Calculated properties

* NaCu3S2 (Fd-3m): an independent-particle absorption spectrum (r2SCAN, shifted to HSE06's gap) electronic permittivity by independent particles 6.58, long-wave birefringence by independent particles 0.000, long-wave refractive index by independent particles 2.56, spread of the onset of absorption between polarisations 0.00 eV, computed height of the onset of absorption above the band gap 0.44 eV
* GeSbTe2Cl (R3m): r2SCAN+rVV10 with independent particles and HSE06's gap electronic permittivity by independent particles 18.97, spread of the onset of absorption between polarisations 0.01 eV, absorption coefficient at 589 nm 39.13 per μm
* Cs2SnO2 (P2_12_12_1): r2SCAN+rVV10 with independent particles and HSE06's gap electronic permittivity by independent particles 3.93, Abbe number 8.7, spread of the onset of absorption between polarisations 0.21 eV, limiting solar efficiency of a film 500 nm thick 6.0 %, absorption coefficient at 589 nm 0.00 per μm
* NaCaTaS4 (Pnma): r2SCAN+rVV10 with independent particles and HSE06's gap electronic permittivity by independent particles 4.70, Abbe number 13.3, spread of the onset of absorption between polarisations 0.05 eV, absorption coefficient at 589 nm 0.00 per μm
* InAl2P3 (Imm2), gap: HSE06, wavelength: 589, thickness: 500: r2SCAN+rVV10 with independent particles and HSE06's gap electronic permittivity by independent particles 7.80
* In3PO4 (P1): r2SCAN with independent particles and G0W0's gap electronic permittivity by independent particles 8.67
* AlTiTaO6 (P-42_1m): r2SCAN with independent particles and G0W0's gap electronic permittivity by independent particles 4.47, Abbe number 30.5, spread of the onset of absorption between polarisations 0.06 eV, absorption coefficient at 285 nm 0.01 per μm
* Cs2InBiH2 (Imm2), gap: own, wavelength: 589, thickness: 500: r2SCAN with independent particles and r2SCAN's gap electronic permittivity by independent particles 6.74
* LiAlC (P6_3mc): an independent-particle absorption spectrum (r2SCAN, shifted to HSE06's gap) electronic permittivity by independent particles 7.24, long-wave birefringence by independent particles 0.144, long-wave refractive index by independent particles 2.69, spread of the onset of absorption between polarisations 0.11 eV, computed height of the onset of absorption above the band gap 1.46 eV
* GeAs (P2/m): r2SCAN with independent particles and optB86b-vdW's gap electronic permittivity by independent particles 13.27, spread of the onset of absorption between polarisations 0.29 eV
* YCuMgS3 (Cmcm): an independent-particle absorption spectrum (r2SCAN, shifted to HSE06's gap) electronic permittivity by independent particles 6.89, long-wave birefringence by independent particles 0.087, long-wave refractive index by independent particles 2.62, spread of the onset of absorption between polarisations 0.14 eV, computed height of the onset of absorption above the band gap 0.59 eV
* ZrOS (P213): r2SCAN with independent particles and r2SCAN's gap electronic permittivity by independent particles 7.20, Abbe number 12.0, spread of the onset of absorption between polarisations 0.00 eV
* AlSbO3 (R-3): r2SCAN+rVV10 with independent particles and G0W0's gap electronic permittivity by independent particles 3.38
* Cd2P2Se6 (R-3): r2SCAN+rVV10 with independent particles and r2SCAN+rVV10's gap electronic permittivity by independent particles 7.92, spread of the onset of absorption between polarisations 0.37 eV
* K2AgAs (Cmcm): r2SCAN+rVV10 with independent particles and r2SCAN+rVV10's gap electronic permittivity by independent particles 7.30, spread of the onset of absorption between polarisations 0.15 eV
* K4HgP2 (R-3m): r2SCAN+rVV10 with independent particles and r2SCAN+rVV10's gap electronic permittivity by independent particles 5.64, spread of the onset of absorption between polarisations 0.08 eV